Task: estimate the MS-PBEl result for TaVPt6 (No. 65).
Answer: volume 14.9 Å^3/atom

Q: What does LDA give for Hf2WRu (P4/mmm)?
A: The volume is 16.8 Å^3/atom.

Task: estimate the HSE06 result for CoSi (Immm) (+3.38% shear strain between [010] and [001]).
Answer: N(E) within ~0.2 eV of EF 0.203 states/eV per atom, mean carrier speed at the Fermi energy 5.076 10⁵ m/s, strain energy 5.690 meV per atom and stress in shear 4.830 GPa

Q: What does HISS give for WMoN (P2/m)?
A: The calculated bandgap energy is 0.00 eV.

Task: estimate the HSE06 result for Ca2TiPtO6 (I4/m).
Answer: highest Γ-point phonon frequency of the simulation cell 849.5 cm⁻¹

In experiments on ZnS (ZnS type) at ambient pressure, the electronic permittivity is 5.07. In experiments on ZnS (phase not stated) at ambient pressure, the refractive index is 2.4 (at 532 nm). In experiments on ZnS (wurtzite, P63mc) at ambient pressure, the size of the birefringence is 0.004 (single crystal, at 1400 nm).
Q: What does r²SCAN give for ZnS (P63mc) (at 10 GPa)?
A: The lowest Γ-point phonon frequency excluding acoustic modes (imaginary reported as negative) is 19.21 cm⁻¹, the average high-frequency dielectric constant is 5.481, the static refractive index n(0) averaged over directions is 2.341 and the extraordinary minus ordinary refractive index is 0.004.

Q: What does PBEsol give for LiMgH3 (No. 161) (under +2.25% shear between [11-20] and [1-100]) (remark: without LO-TO splitting)?
A: The highest phonon wavenumber at q = 0 (without LO–TO splitting) is 1375 cm⁻¹.

Task: estimate the HSE06 result for MgLa2Al7 (P-4m2) (remark: doubtful: it includes the strain energy of another functional's geometry).
Answer: heat of formation -0.40 eV/atom

Q: What does EAM (force field) give for TiPt4Al (No. 65) (remark: doubtful: it relaxed to a cell whose proportions differ from the given one's by over 8%)?
A: The lowest Γ-point phonon frequency excluding acoustic modes (imaginary reported as negative) is 80.16 cm⁻¹.

Q: What does r²SCAN give for Cu2ZnY2Se5 (No. 8) (lattice fixed to that of Cu2ZnIn2Se5)?
A: The calculated smallest direct gap is 1.050 eV.

Task: estimate the HSEsol result for ScRhZnAu (No. 47).
Answer: N(E) within ~0.2 eV of EF 0.366 states/eV per atom and mean carrier speed at the Fermi energy 6.180 10⁵ m/s

Task: estimate the optB88-vdW result for BaAu2Sn2 (I4/mmm).
Answer: N(E) within ~0.2 eV of EF 0.479 states/eV per atom

Task: estimate the LDA result for InAl2Te3 (No. 12).
Answer: average electron effective mass 0.23 m_e

Q: What does rev-vdW-DF2 give for PbS (No. 166) (lattice fixed to that of HgS)?
A: The N(E) within ~0.4 eV of EF is 0.045 states/eV per atom and the highest Γ-point phonon frequency of the simulation cell is 256.3 cm⁻¹.

Q: What does SevenNet-0 (machine-learned potential) give for Ca2AlTaO6 (No. 148)?
A: The volume is 11.4 Å^3/atom.

Task: estimate the GFN1-xTB (tight binding) result for SnCGeSi5 (No. 25) (under +6.75% shear between [001] and [010]) (remark: without LO-TO splitting).
Answer: highest phonon wavenumber at q = 0 (without LO–TO splitting) 609 cm⁻¹

Q: What does HSE06 give for Sc3Ru2In3 (No. 189)?
A: The volume is 19.7 Å^3/atom.

Q: What does HSE06 give for VAu2 (No. 71) (remark: not the ground state; doubtful: it relaxed to a cell whose proportions differ from the given one's by over 8%)?
A: The lowest Γ-point phonon frequency excluding acoustic modes (imaginary reported as negative) is 103.7 cm⁻¹.

Q: What does LDA give for PtZrSe3Te (No. 156)?
A: The heat of formation is -0.77 eV/atom.

Task: estimate the LAK result for NaScSe2 (R-3m).
Answer: volume 23.5 Å^3/atom

Task: estimate the MACE-MPA-0+D3(BJ) (machine-learned potential) result for Y2LuAlS6 (No. 146).
Answer: bulk modulus 81 GPa

Task: estimate the PBEsol result for Cr2Ir (No. 227).
Answer: heat of formation -0.11 eV/atom

Q: What does HSE06 give for Rb2K3NaF6 (No. 5)?
A: The average electron effective mass is 0.55 m_e.

Q: What does PBEsol give for PtCoO2 delafossite (pressurized to 15 GPa)?
A: The N(E) within ~0.2 eV of EF is 0.153 states/eV per atom and the mean carrier speed at the Fermi energy is 6.805 10⁵ m/s.

Measurements on unstrained TaC (NaCl type, Fm-3m) find a resistivity of 30 μΩ cm.
Q: What does PBEsol give for rock salt TaC (No. 225) (under +0.75% shear between [001] and [110])?
A: The ρ(300 K) is 15.1 micro-ohm cm.

Q: What does SevenNet-l3i5 (machine-learned potential) give for Mg2GaBiO6 (No. 146)?
A: The lowest Γ-point phonon frequency excluding acoustic modes (imaginary reported as negative) is 161.5 cm⁻¹.

Task: estimate the HSE06 result for In2SeCl4 (No. 139).
Answer: volume 32.6 Å^3/atom

Q: What does r²SCAN give for Sc6RuP2 (P-62m)?
A: The N(E) within ~0.2 eV of EF is 1.119 states/eV per atom.

Q: What does LDA give for Ag2CuSbS4 (No. 121)?
A: The calculated bandgap energy is 0.00 eV.

Task: estimate the PET-OMat-S (machine-learned potential) result for Y4ZnGe3 (P4/mmm).
Answer: volume 22.7 Å^3/atom

Q: What does PBEsol give for KAuSe2 (No. 127) ((100) plane strained biaxially by -3%, remaining dimensions unchanged) (remark: doubtful)?
A: The average high-frequency dielectric constant is 8.416 and the static refractive index n(0) averaged over directions is 2.901.

Q: What does SevenNet-l3i5 (machine-learned potential) give for Ga6P2AsSb3 (P3m1) (remark: without LO-TO splitting)?
A: The highest phonon wavenumber at q = 0 (without LO–TO splitting) is 332 cm⁻¹.